Computed values

InGaZnO4 (amorphous, quench rate = 270 K/ps), Zn atom (bonded to 4 O; 3.90 Å from the defect) at interstitial H (charge +1; as a hydroxyl; nearest metals Ga at 2.6 Å, Zn at 2.7 Å, In at 2.7 Å, In at 3.0 Å and In at 3.0 Å)
functional: HSE06 on r2SCAN geometries
remark: such values missed their lab check; a learned potential made the glass; includes a lasting rearrangement of the glass
⁶⁷Zn quadrupole coupling constant (C_Q): 23.9 MHz